β-silicon nitride (P6₃/m, No. 176), nearest-neighbor Mg_{Si}–Si_{N} pair, charge state +1, Cs symmetry
functional: RPBE at r²SCAN's lattice
defect bond length d_Si-N (shortest): 1.906 Å

(2×2)-O_hcp/Ru(0001) at θ_O = 0.25, Si atom (in C2H6NSi; bonded to N, and to 3 Ru of the surface) of reacted SiH3(NMe2) (split into C2H7NSi (on Ru) and 2 × H (on Ru)), adsorption density 0.99 nm⁻²
functional: r²SCAN+rVV10
remark: other products may be lower
internuclear distance of the silicon-nitrogen bond: 1.68 Å
shortest adsorbate–surface Si–Ru distance: 2.33 Å
max. Si-Ru bond length (adsorbate-substrate): 2.34 Å
vertical offset Δz from the highest non-H atom of the pre-adsorption surface: 0.6 Å